DFT results

| formula | case | functional | remark | H-H distance in the transition state (breaking bond) [Å] | H-O distance in the transition state (forming bond) [Å] | magnitude of the transition state's imaginary frequency (rigid slab) [cm-1] | net Bader charge on the adsorbate in the transition state [e] | zero-point correction to the forward barrier [eV] |
|---|---|---|---|---|---|---|---|---|
| the reaction H2* + O* → OH* + H* on Si-terminated Mo3Si(110) precovered with 14.8 Si per nm² | 1.35 nm² cell | rev-vdW-DF2 | the layer has a lower arrangement that the search missed; the barrier may be too high, as the path starts above the reactants' lowest state; the surface itself rearranges; a lower path, on which other bonds change too, may exist | 0.95 | 1.35 | 1117 | -1.54 | 0.04 |